Calculated properties

According to r²SCAN+SOC, Zn at the Ga position in LaRu₂Ga₃ (space group P6/mmm) (on 1 of 18 sublattice sites) (remark: doubtful: it includes the strain energy of another functional's geometry) has an energy of substitution of 0.46 eV.

At the r2SCAN level, Sb at the Zr position in AlB2-type zirconium boride (with 4.17% antimony) shows a cell length a of 3.167 Å, a c-axis length of 3.577 Å, an average bond length at the dopant site (12 nearest neighbors) of 2.612 Å and a relative change in volume per atom of 0.672 %.

According to HSE06, the Mg₂Rh₂Si(100) surface (space group P4/mbm) (12.1 Å thick) has a work function of 3.62 eV.

At the HSE06 level, Y3Zn2Al3 (space group Cmcm) shows an electronic density of states near the Fermi level (within about 0.4 eV) of 0.537 states/eV per atom.

According to EV93, a neutral Pt vacancy in PtGe2 (space group P-1) (36-atom cell) has an electronic density of states near the Fermi level (within about 0.4 eV) of 0.406 states/eV per atom.

According to r2SCAN, a neutral In antisite on the P site (site 2 of 3) in ordered InP₀.₅Sb₀.₅ (space group P3m1) (periodic cell with 36 atoms) has a mean radial shift ⟨Δr⟩ of the defect's first neighbours (negative if inward) of 0.156 Å and a maximum atomic displacement in the host lattice of 0.169 Å.

At the r2SCAN level, ordered Sc₂PSe₀.₂₅S₀.₇₅ (space group Fmm2) shows an electronic density of states near the Fermi level (within about 0.4 eV) of 0.363 states/eV per atom and a formation energy referenced to the Pmmn phases of Sc₂PSe and Sc₂PS of 3.344 meV atom⁻¹.

At the HISS level, a neutral N interstitial in YRh5SnP2 (space group P4/mmm) (36-atom cell) shows an electronic density of states near the Fermi level (within about 0.4 eV) of 0.238 states/eV per atom.